Simulation summary

a-InGaZnO₄ (cooling rate 3 K/ps), In atom (bonded to 5 O; 3.50 Å from the defect) at an O vacancy holding one H (charge +1; as H on metal; the missing O was bonded to 1 In, 1 Ga and 2 Zn; nearest metals Ga at 1.9 Å, Zn at 2.1 Å, Zn at 2.5 Å, In at 2.6 Å and Ga at 3.5 Å) | r2SCAN (remark: such values missed their lab check, which had only other elements; a learned potential made the glass) | ¹¹⁵In C_Q: 183 MHz | asymmetry parameter of the nuclear quadrupole interaction: 0.26